Computed values

At the r²SCAN level, Ba1 N6 Zr4 in P2/m, No. 10 shows a net magnetization of 0.0 μB per atom.
According to r2SCAN+rVV10, Ba5 C12 K2 Pt4 Zn4 in P-3m1, No. 164 has a heat of formation of -0.4 eV per atom.
At the r2SCAN+U+rVV10 level, Cu3 O4 Rb2 in I4/mmm, No. 139 shows a density of 4.64 g/cc, a formation energy ΔE_cp relative to the most competing phases of 52 meV/atom and a DOS at E_F of 0.10 per eV per atom.
According to RPBE, the (001) face of B4 Cd1 Mo4 Sn1 in I-42m, No. 121 (slab: large) has a H adsorption energy (RPBE) of 0.41 eV.
At the r2SCAN+rVV10 level, the (001) face of thallium indium diselenide in C2/c, No. 15 shows a valence band maximum below the vacuum level of 5.7 eV.
According to r²SCAN, the (10-1) face of Be12 Cu8 Sc4 Zn3 Zr2 in C2/m, No. 12 has a surface formation energy of 1.9 J m⁻².
At the r²SCAN level, the (10-2) surface of La2SnO in P21/c shows a surface formation energy of 0.7 J m⁻².
At the a fit to the RPA's screening (on r2SCAN's bands) level, B1 Na1 O5 Te1 in C2/c, No. 15 shows a range-separation parameter of 1.43 Å⁻¹.